Simulation summary

compound	space group	functional	largest thickness-shear coupling k² [%]	maximum effective transverse piezoelectric coefficient e31,f [C/m²]	maximum energy harvesting figure of merit [GPa]
CuAlCr4Se8	F-43m	r2SCAN and HSE06	0.0	0.01	0
YZr4O9	P1	r2SCAN and PBEsol+U	8.4	1.91	17.8
Ca2LaTaN4	Pmn21	DFT (r2SCAN)	41.0	2.59	35.4
Bi2NiPtO6	R3	r2SCAN+U and HSE06	9.9	2.00	10.9
YBiNi2O6	R3	r2SCAN+U and HSE06	5.0	0.78	5.4
iseite (Mn2Mo3O8)	-	r2SCAN+U and HSE06	0.8	0.24	0.4
Cu2MoS4	P-42m	r2SCAN+rVV10 and r2SCAN	0.4	0.11	0.23
Th3P4-type Th3As4	-	r2SCAN+rVV10 and r2SCAN	1.0	0.47	0.76
Ca3GeS4	Pmm2	DFT (r2SCAN)	6.7	1.30	3.9
Hf3ZrO8	P1	DFT (r2SCAN)	2.1	1.48	10.5
GaAlCrF6	C2	r2SCAN+U and HSE06	6.4	0.52	2.6
BeS	P63mc	DFT (r2SCAN)	0.6	0.21	0.7
ordered In0.5Ga1.5O3	Cm	DFT (r2SCAN)	29.9	2.28	28.6
ordered In0.75Al0.25As	P-43m	r2SCAN+rVV10 and r2SCAN	0.0	0.05	0
Sr3Al3Ge2SbO14	P321	DFT (r2SCAN)	4.5	0.61	4.3
CaMgTi2O6	R3	DFT (r2SCAN)	1.8	0.80	3.3
La2AgAlS5	Cmc21	DFT (r2SCAN)	3.1	0.54	1.7
CaP2N4	Cc	DFT (r2SCAN)	21.8	1.54	23.0
AgZn2GaSe4	I-42m	DFT (r2SCAN)	0.1	0.06	0
Sc2HfVO6	R3	r2SCAN+U and HSE06	0.4	0.40	1.2
CrTa2O5N	Pmn21	r2SCAN+U and HSE06	4.2	1.29	4.7
Ag2MgSiTe4	I-42m	r2SCAN+rVV10 and r2SCAN	0.8	0.15	0.2
LaZn2PN4	I-42m	DFT (r2SCAN)	1.4	0.67	2.8
C12H6N2O4Pb	Pmn21	r2SCAN+rVV10 and r2SCAN	2.2	0.44	3.4